First-principles data

[GW (G0W0@PBE)] argutite (GeO2), at 16 GPa: theoretical electronic band gap = 5.04 eV [experiment: GeO2 (rutile, P42/mnm) at ambient pressure: band gap 4.68 eV]
[r2SCAN] WAl [R-3m]: theoretical electronic band gap = 0.00 eV
[PBE] orthorhombic InB2N3 [Cmc21]: theoretical electronic band gap = 0.64 eV
[PBE] NiAsSe [P213]: theoretical electronic band gap = 0.00 eV
[HSE06@PBE] monoclinic Al6P5As [Cm]: theoretical electronic band gap = 1.16 eV
[LDA] orthorhombic SnSi2Ge3 [Imm2]: theoretical electronic band gap = 0.19 eV
[LDA (VWN)] orthorhombic SiGe [Pmma], (010)-plane biaxial strain: +3%: theoretical electronic band gap = 0.00 eV [experiment: Si0.5Ge0.5 (alloy, amorphous): optical gap 1.45 eV (film, hydrogenated a-Si,Ge:H, about 50 at.% Ge, glow discharge, Tauc plot)]
[PBE] ScAl4BN6 [Cm], at 3 GPa: theoretical electronic band gap = 3.39 eV
[HSE06] trigonal GaAlNP [P3m1], strained +4.5% in shear between [11-20] and [1-100] (remark: doubtful: the step to a band edge, which was taken from another method's bands, may not hold here): theoretical electronic band gap = 0.00 eV
[HSE06@PBE] monoclinic Sn3ZnO4 (tin zinc oxide) [Cm]: theoretical electronic band gap = 2.07 eV
[PBEsol] tetragonal SnPbS2 (tin lead sulfide) [P4/mmm], strained +4.5% in shear between [110] and [001]: theoretical electronic band gap = 0.00 eV [experiment: unstrained SnPbS2 (Pnma): optical gap 1.05 eV]
[PBEsol] monoclinic Sn3GeSe4 [Cm] (remark: doubtful: the gap is so narrow that the bands may be crossed or inverted): theoretical electronic band gap = 0.07 eV